Calculations on Bi incorporated on the Mo sublattice in a sheet of MoTe2 (25% Bi) with LDA (remark: doubtful) yield a work function Φ of 4.80 eV. With HSE06, we obtain for the (11-20) surface of EuSrAsI (R3m) (8.9 Å film) a magnetization M of 1.75 μB/atom.